* hydrogen loss from adsorbed CH3N(CH2)CHC(CH2)O (CH3N(CH2)CHC(CH2)O* → CH3N(CH)CHC(CH2)O* + H*) on the Ni/Si-terminated NiSi(010) slab with bulk axes b < a < c: optB88-vdW//rev-vdW-DF2 (remark: the same calculation in rev-vdW-DF2 missed its lab check) activation barrier from the adsorbed reactant 1.37 eV
* reaction SiH3Cl* → SiH2Cl* + H* on Si-terminated NbSi2(10-12) precovered with 7.8 CH3 per nm², 1.53 nm² cell: r2SCAN+rVV10//rev-vdW-DF2 (remark: the same calculation in rev-vdW-DF2 missed its lab check on clean surfaces' barriers; the surface itself rearranges; the layer rearranges into a higher form than its reference, and a lower one may exist; may include a further rebuilding of the surface) activation barrier from the adsorbed reactant 0.07 eV, reverse activation barrier from the separately adsorbed products 0.52 eV, energy of the transition state less that on the clean surface, both relative to the gas 0.63 eV
* the reaction SiHCl3* → SiCl3* + H* on Si-terminated NiSi2(111) precovered with 15.6 Si per nm², 1.15 nm² cell: optB88-vdW//rev-vdW-DF2 (remark: the same calculation in rev-vdW-DF2 missed its lab check on clean surfaces' barriers) activation barrier from the adsorbed reactant 0.75 eV, energy of the transition state relative to the gas-phase reactant 0.30 eV, energy of the transition state less that on the clean surface, both relative to the gas 0.25 eV
* N2H4* → NH2NH* + H* on Rh(211) precovered with 5.6 Cl/nm², 1.07 nm² cell: RPBE//rev-vdW-DF2 (remark: the layer rearranges into a higher form than its reference, and a lower one may exist) activation barrier from the adsorbed reactant 1.40 eV, reverse activation barrier from the separately adsorbed products 0.89 eV, energy of the transition state less that on the clean surface, both relative to the gas 0.47 eV
* CHCHCHCHC* → CCHCHCHC* + H* on θ-CuAl2(101) (Al/Cu-terminated): r2SCAN+rVV10//rev-vdW-DF2 (remark: the same calculation in rev-vdW-DF2 missed its lab check; the surface itself rearranges) activation barrier from the adsorbed reactant 1.32 eV
* bond scission of adsorbed Mo(C6H6)2 that gives Mo(C6H6)* and C6H6* on the Si-terminated (110) surface of Mo5Si3: RPBE//rev-vdW-DF2 (remark: the path may rise further; only an estimate, as no saddle converged) activation barrier from the adsorbed reactant 2.82 eV, energy of the transition state relative to the gas-phase reactant 2.66 eV
* reaction Al(CH3CH(CH2)CH3)(dmap)* → Al(CH3CH(CH2)CH3)* + dmap* on Al-terminated NiAl(100), dmap: 1-dimethylamino-2-propoxide: RPBE//rev-vdW-DF2 (remark: DFT didn't follow the whole path) activation barrier from the adsorbed reactant 0.59 eV
* the reaction Ni(PF3)* → Ni* + PF3* on Al-terminated Ni2Al3(10-11): r2SCAN+rVV10//rev-vdW-DF2 (remark: the same calculation in rev-vdW-DF2 missed its lab check; the barrier may be too low, as DFT didn't follow the whole path; an earlier saddle may be higher) activation barrier from the adsorbed reactant 1.12 eV
* decomposition of Si3H8* to SiH3SiHSiH3* + H* over Co/Si-terminated CoSi(100) in the presence of coadsorbed CO (3.4 nm⁻²), 1.17 nm² cell: optB88-vdW//rev-vdW-DF2 (remark: the same calculation in rev-vdW-DF2 missed its lab check on clean surfaces' barriers; it may split as it lands; the barrier may be too low, as DFT didn't follow the whole path) activation barrier from the adsorbed reactant 0.15 eV
* reaction HI* → H* + I* on Ru(0001) precovered with 1.3 PhEt per nm², 1.59 nm² cell, PhEt: ethylbenzene: optB88-vdW//rev-vdW-DF2 (remark: the same calculation in rev-vdW-DF2 missed its lab check on clean surfaces' barriers) activation barrier from the adsorbed reactant 0.19 eV, reverse activation barrier from the separately adsorbed products 2.36 eV
* the reaction SiCl2CH3* → CH3* + SiCl2* on Co/Si-terminated CoSi2(110): rev-vdW-DF2 (remark: this method missed its lab check) activation barrier from the adsorbed reactant 0.99 eV
* H2_ads → 2 H_ads on Ir(111) (CO precoverage = 7.8 nm⁻²), 1.03 nm² cell: RPBE//rev-vdW-DF2 (remark: DFT didn't follow the whole path) activation barrier from the adsorbed reactant 0.45 eV, reverse activation barrier from the separately adsorbed products 0.82 eV, energy of the transition state relative to the gas-phase reactant 0.45 eV